DFT results

| Formula | Symmetry | Case | Theory | Remark | Result | experimental value |
|---|---|---|---|---|---|---|
| InBiS2 | C2/m | (010) surface, 7.4 Å film | HSE06 | - | E_vac − E_CBM 4.37 eV | - |
| UFe2Si2 | I4/mmm | Mn substituting for Fe, 1 in 10 | LDA | - | density of states within about 0.4 eV of the Fermi energy 1.316 states/eV per atom; spin polarization ratio near the Fermi energy 13.43 %; total magnetic moment per cell 1.822 μB; maximum local spin moment 0.487 μB | - |
| Ag4Zr | - | (110)-oriented slab, film thickness ~14 Å, {210}-oriented with respect to the parent cubic axes | LDA | - | density of states within about 0.2 eV of the Fermi energy 0.419 states/eV per atom | - |
| YbGd2In3 | P-3m1 | - | PBEsol | doubtful: the cell and its end members may not have kept one structure | mixing energy relative to YbIn and GdIn in the Pm-3m structure 3.163 meV/atom | - |
| Al2GaAs2Sb | #44 | neutral aluminum-site vacancy, 30-atom supercell, referenced to the pure elements | LDA | doubtful: it includes the strain energy of another functional's geometry | formation enthalpy 3.68 eV | - |
| AuUCsSe3 | #63 | (110) surface plane, 12.0 Å thick film | PBEsol | - | E_surf 0.49 J m⁻² | - |
| Zr2C | #164 | neutral zirconium self-interstitial, supercell of 27 atoms | LDA | - | density of states within about 0.4 eV of the Fermi energy 0.875 states/eV per atom | - |
| In2S2Se | - | Sb substituting for Se in a sheet, 25% Sb | r²SCAN | doubtful: the moment doesn't fit the electron count, so bands are partly filled on this k-mesh | calculated HOMO-LUMO gap 0.000 eV | - |
| La4AgZn3 | P4/mmm | Y substituting for La (next to 4 Ag, 6 La and 4 Zn), 1 in 16 | r²SCAN | - | unit cell dimension a 3.763 Å; unit-cell parameter c 14.93 Å; average bond length at the dopant site (14 nearest neighbors) 3.403 Å; relative change in mean atomic volume -1.378 % | - |
| CuPd2Hf | #123 | - | PBEsol | without LO-TO splitting | top zone-centre optical mode 220 cm^-1 | - |
| La2Si2O7 | #96 | - | r²SCAN | - | ΔE_f -3.42 eV per atom | - |
| Mg3La2Zn3 | R3m | (11-20) surface, 7.5 Å film | PBEsol | - | E_surf 0.99 J m⁻² | - |
| AlIrFeNb | #216 | - | r²SCAN | - | mean atomic volume 14.2 Å³ per atom | - |
| GaReSi | #129 | tin substituting for gallium, 1-in-16 replacement | HSE06 | - | calculated max. energy gap near E_F 0.591 eV; calculated HOMO-LUMO gap 0.000 eV | - |
| YB4 | P4/mbm | Br substituting for B (site 2 of 3), 6.25% Br | HSE06 | - | density of states within about 0.4 eV of the Fermi energy 0.172 states/eV per atom | - |
| GaIr2Y5 | #69 | zinc substituting for gallium, 1-in-4 replacement | HSE06 | - | ΔE_sub 0.60 eV | - |
| NiIr4 | #166 | (10-11) surface plane, 9.3 Å thick film | r2SCAN+rVV10 | - | density of states within about 0.2 eV of the Fermi energy 1.326 states/eV per atom | - |
| Mn4CrNb5 | #123 | (110) surface plane, 8.6 Å thick film | r2SCAN+rVV10 | - | total magnetic moment per atom 0.54 Bohr magnetons per atom | - |
| NiAs-type MgTe | - | rhenium substituting for magnesium, 1-in-18 replacement | revM11 | doubtful | calculated max. energy gap near E_F 5.925 eV | undoped MgTe (phase not stated): band gap = 3.49 eV |
| Ni5Pd2Co | #71 | - | r2SCAN+rVV10 | - | total magnetic moment per atom 0.78 Bohr magnetons per atom | - |
| RuRhCoAl3 | P3m1 | Cd substituting for Al (next to 6 Al, 3 Co, 2 Rh and 3 Ru), 1 in 18 | PET-OMat-S (machine-learned potential) | - | ΔE_sub 2.81 eV | - |
| Fe4Mo | #2 | - | PBEsol | - | bulk modulus 231 GPa | - |
| Fe4YSi2 | #136 | - | r²SCAN | doubtful: it relaxed to a cell whose proportions differ from the given one's by over 8% | density of states within about 0.4 eV of the Fermi energy 0.562 states/eV per atom; spin polarization ratio near the Fermi energy -28.91 %; maximum local spin moment 2.607 μB | - |
| inverse Heusler GaCoMn2 | #216 | ruthenium substituting for cobalt, 1-in-8 replacement | N12 | doubtful | density of states within about 0.4 eV of the Fermi energy 0.634 states/eV per atom; spin polarization ratio near the Fermi energy 59.96 %; total magnetic moment per cell 15.38 μB; maximum local spin moment 2.474 μB | - |
| Li2SrSiO4 | I-42m | neutral Li vacancy, 32-atom cell | r²SCAN | - | mean outward NN displacement Δr around the defect 0.197 Å; max. displacement of host atoms 0.198 Å | - |
| CoCr2 | #139 | (110) surface plane, 8.5 Å thick film | HSE12 | - | electron work function 4.30 eV | - |
| PdAu3 | Pmm2 | neutral O interstitial, 32-atom cell | PBEsol | - | density of states within about 0.4 eV of the Fermi energy 0.412 states/eV per atom | - |
| wurtsalt ZnZrN2 | P3m1 | (11-20) surface, 4.9 Å film | LDA | - | calculated E_g 1.65 eV | - |
| Ta3Mo | Immm | - | SOGGA | - | density of states within about 0.4 eV of the Fermi energy 0.946 states/eV per atom | - |
| ZnAgSc4 | #123 | (110) surface plane, 9.2 Å thick film | mBEEF | - | electron work function 3.26 eV | - |
| ordered Ta0.25Nb0.75Mo | #47 | lead substituting for molybdenum (next to 4 Nb and 4 Ta), 1-in-16 replacement | OFR2 | doubtful: it includes the strain energy of another functional's geometry | ΔE_sub 1.70 eV | - |
| IrCaP | #109 | (100) surface plane, 8.3 Å thick film | r²SCAN | - | E_surf 1.19 J m⁻² | - |